Calculated properties

1. In3 La3 Mg2 (#71): DFT-r2SCAN La 5d projected DOS at the Fermi level (states/eV per La atom) 0.81, La 4f projected DOS at the Fermi level (states/eV per La atom) 0.099, In 5s projected DOS at the Fermi level (states/eV per In atom) 0.038, In 5p projected DOS at the Fermi level (states/eV per In atom) 0.30
2. Mg1 P3 Rh4 Y2 (#115): DFT-r2SCAN Y 4d projected DOS at the Fermi level (states/eV per Y atom) 0.50, Rh 4d projected DOS at the Fermi level (states/eV per Rh atom) 0.31, P 3p projected DOS at the Fermi level (states/eV per P atom) 0.25
3. In1 Ni6 Sc13 (#166): DFT-r2SCAN Sc 3d projected DOS at the Fermi level (states/eV per Sc atom) 0.93, Ni 3d projected DOS at the Fermi level (states/eV per Ni atom) 0.31, In 5s projected DOS at the Fermi level (states/eV per In atom) 0.024, In 5p projected DOS at the Fermi level (states/eV per In atom) 0.54
4. Ge3 Pt1 V12 (#47): DFT-r2SCAN V 3d projected DOS at the Fermi level (states/eV per V atom) 1.17, Pt 5d projected DOS at the Fermi level (states/eV per Pt atom) 0.23, Ge 4s projected DOS at the Fermi level (states/eV per Ge atom) 0.016, Ge 4p projected DOS at the Fermi level (states/eV per Ge atom) 0.15
5. Al1 Ga3 Ni12 (#123): DFT-r2SCAN Ni 3d projected DOS at the Fermi level (states/eV per Ni atom) 0.55, Ga 4s projected DOS at the Fermi level (states/eV per Ga atom) 0.12, Ga 4p projected DOS at the Fermi level (states/eV per Ga atom) 0.14, Al 3p projected DOS at the Fermi level (states/eV per Al atom) 0.13
6. Mo1 V1 W1 (#38): DFT-r2SCAN V 3d projected DOS at the Fermi level (states/eV per V atom) 0.46, W 5d projected DOS at the Fermi level (states/eV per W atom) 0.24, Mo 4d projected DOS at the Fermi level (states/eV per Mo atom) 0.25
7. As1 Cu1 Se1 (#62): DFT-r2SCAN Cu 3d projected DOS at the Fermi level (states/eV per Cu atom) 0.049, As 4s projected DOS at the Fermi level (states/eV per As atom) 0.016, As 4p projected DOS at the Fermi level (states/eV per As atom) 0.11, Se 4p projected DOS at the Fermi level (states/eV per Se atom) 0.070
8. Co3 Si1 (#59): DFT-r2SCAN Co 3d projected DOS at the Fermi level (states/eV per Co atom) 1.32, Si 3p projected DOS at the Fermi level (states/eV per Si atom) 0.22
9. Ge2 Ni5 (#15): DFT-r2SCAN Ni 3d projected DOS at the Fermi level (states/eV per Ni atom) 0.72, Ge 4s projected DOS at the Fermi level (states/eV per Ge atom) 0.065, Ge 4p projected DOS at the Fermi level (states/eV per Ge atom) 0.26
10. Hf5 Y1 (#189): DFT-r2SCAN Y 4d projected DOS at the Fermi level (states/eV per Y atom) 0.36, Hf 5d projected DOS at the Fermi level (states/eV per Hf atom) 0.65
11. Se4 Ta2 Te2 V1 (#156): r2SCAN+rVV10 Ta 5d projected DOS at the Fermi level (states/eV per Ta atom) 0.93, V 3d projected DOS at the Fermi level (states/eV per V atom) 0.25, Te 5s projected DOS at the Fermi level (states/eV per Te atom) 0.001, Te 5p projected DOS at the Fermi level (states/eV per Te atom) 0.065, Se 4p projected DOS at the Fermi level (states/eV per Se atom) 0.11
12. Cu1 Ga5 Y1 (#123): DFT-r2SCAN Y 4d projected DOS at the Fermi level (states/eV per Y atom) 0.40, Cu 3d projected DOS at the Fermi level (states/eV per Cu atom) 0.14, Ga 4s projected DOS at the Fermi level (states/eV per Ga atom) 0.094, Ga 4p projected DOS at the Fermi level (states/eV per Ga atom) 0.26